| Crystal | Symmetry | Case | Functional | Remark | Result |
|---|---|---|---|---|---|
| ZnTe | F-43m | vacancy of Zn next to a vacancy of Zn | DFT-r2SCAN | v_Zn–v_Zn can rearrange into a lower defect | E_bind for V_Zn⁻¹ + V_Zn⁻¹ → (V_Zn-V_Zn)⁻² (positive means attraction) 0.07 eV; E_bind for V_Zn⁻² + V_Zn⁻¹ → (V_Zn-V_Zn)⁻³ (positive means attraction) -0.30 eV; E_bind for V_Zn⁻² + V_Zn⁻² → (V_Zn-V_Zn)⁻⁴ (positive means attraction) -1.41 eV |
| TiSnO3 | P21/m | In on Sn's site | r²SCAN+rVV10 with HSE06 band edges | - | zero-phonon line (ZPL) for electron capture at q = 0 1.83 eV; dFC (electron capture, initial charge state 0) 0.86 eV; mean phonon energy of the q → q − 1 electron-capture transition with q = 0 43 meV; lower bound to the Huang-Rhys S factor for electron capture at a centre in charge state 0 19.9; classical electron capture barrier ΔEb (initial charge 0) 0.27 eV; luminescence peak if a centre of charge 0 captures an electron radiatively 0.97 eV |
| Ba2Sc2O5 | C2/c | (10-1) surface, ending in ScO over O and, on the other side, ending in Ba over 2 O | DFT-r2SCAN | - | avg. surface energy γs 0.80 J/m^2; energy of occupied surface states above the valence band maximum 0.46 eV; directionally averaged mean tensile surface stress f -0.3 N/m |
| IGZO | P2/m | Zn-site vacancy (V_Zn), alloy with ordered site occupancy | DFT-HSE06 | the host may rearrange around v_Zn(+1); a lower state of v_Zn(+1) may be missing | trap level Et − Ev (+1/-2) 1.20 eV; trap depth Ec − Et (+1/-2) 1.78 eV |
| wurtzite aluminum nitride | - | Cl hopping between interstitial positions, q = -1 | CCSD(T) embedded in RPA+ | r2SCAN's barrier changed by +0.32 eV from the smaller supercell to the larger, so it may not be converged in the cell's size; r2SCAN's value in the smaller cell, where this and the later corrections are taken, differs from the larger cell's by 0.33 eV; this method missed its lab check | migration barrier in the (0 0 1) plane 1.21 eV |
| ZnxMg1−xTiO3 (x = 0.875) | R-3 | substitutionally disordered alloy | DFT-r2SCAN | - | energy of mixing -0.4 meV/atom; ΔH_mix/[x(1 − x)] -0.016 eV per shared site; crystallographic density Dx 5.04 g/cm³; relative volume deviation from Vegard's law 0.0 % |
| β-ZnP2 | P21/c | (001) surface, ending in ZnP over ZnP and P, from the bulk band edges | DFT-HSE06 | - | EA 3.62 eV |
| laurionite-type lead iodide hydroxide | - | - | r²SCAN with HSE06 band edges | only lower bounds | p-type pinning energy E_pin(p) − E_VBM 0.66 eV; depth of the n-type pinning level below EC 1.45 eV |
| ordered Mg0.75Zn0.25S | P-43m | Tm-for-Zn substitution (Tm_Zn), in the growth regime where the defect forms most readily | r²SCAN with HSE06 band edges | further charges may be stable | E_form (EF at midgap) 0.52 eV |
| GdTa3O9 | P2_1/m | (10-1) face, Gd termination above 2 O | DFT-r2SCAN | - | local magnetic moment of the topmost Gd atoms 6.83 μ_B |
| Cu2CdSiTe2Se2 | Fmm2 | (113) face, Cu termination above Se, from the bulk band edges | r²SCAN+rVV10 | - | EA 4.44 eV |
| defect chalcopyrite ZnGa2Te4 | I-4 | Nd on Zn's site | r²SCAN+rVV10 with HSE06 band edges | - | 300 K emission peak width (FWHM) for capture of a VBM hole by the 0 charge state 0.34 eV |
| ordered In0.5Ga0.5O | R-3m | (01-12) face, O termination above InGa | DFT-r2SCAN | - | out-of-plane displacement of outer oxygen atoms (positive away from the slab centre) 0.00 Å |
| Ba4PtTi2O10 | Cmce | La on Ba's site, site 8f at 0 0.03 0.36 | DD-RSH-CAM | further charges may be stable | trap level Et − Ev (+1/-1) 3.46 eV; trap depth Ec − Et (+1/-1) 1.70 eV |
| Ca5P3H | P63/mcm | (10-11) surface, ending in half a plane of Ca2H over P, from the bulk band edges | DFT-HSE06 | - | EA 1.89 eV |
| Lu2Ti2O7 | C2/m | (111) surface, ending in O over O and Lu, from the bulk band edges | DFT-r2SCAN | - | EA 2.45 eV |
| AuInS | P2_1/c | - | r²SCAN with HSE06 band edges | - | p-type pinning energy E_pin(p) − E_VBM 0.15 eV; depth of the n-type pinning level below EC -0.60 eV |
| MnSnSe3 | P2_1/m | - | r²SCAN+rVV10 | - | work function of the layer 5.69 eV; monolayer thickness excluding van der Waals radii 6.44 Å; bulk layer spacing d 9.36 Å; shortest distance between atoms in adjacent layers 3.73 Å |
| Ga4AsP3 | P-43m | - | DFT-r2SCAN | - | enthalpy of formation -0.50 eV per atom |
| M-Nb2O5 | I4/mmm | (110) surface, ending in 4 O over 3 O | DFT-r2SCAN | - | surface formation energy 0.51 J/m^2 |
| HgGa2Se2 | R-3m | (0001) face, half a layer of Hg termination above Se, from the bulk band edges | DFT-HSE06 | - | EA 3.92 eV |
| MgGa2SiAs4 | I-42m | Mg vacancy | r²SCAN with HSE06 band edges | - | number of unpaired electrons (q = -1) 1; number of unpaired electrons (q = -2) 0.00 |
| C14 Laves phase NbFe2 | - | neutral Fe-site vacancy (V_Fe), 2a site (0, 0, 0), Fe-rich conditions | DFT-r2SCAN | - | energy of formation 2.12 eV |
| BaSi6ON8 | Imm2 | Si-site vacancy (V_Si), Wyckoff 4d, x = 0, y = 0.34, z = 0.46, most favourable chemical potentials for this defect | r²SCAN with HSE06 band edges | - | E_form (EF at midgap) 6.80 eV |